Computed values

tetragonal rutile SnO2, yttrium replacing tin (Y_{Sn}), charge +1, spin 1, about C2v symmetry, nucleus: Sn with 6 O at 2.04 to 2.09 Å, 3.66 Å from the atom with the most spin, mean of 4 alike; HSE06 hybrid DFT (remark: the isotropic part lacks core polarization); tin-119 hyperfine tensor eigenvalue with the smallest absolute value 8.26 MHz; A(¹¹⁹Sn) principal value (middle in magnitude) 9.83 MHz; principal ¹¹⁹Sn hyperfine coupling constant of largest magnitude 10.2 MHz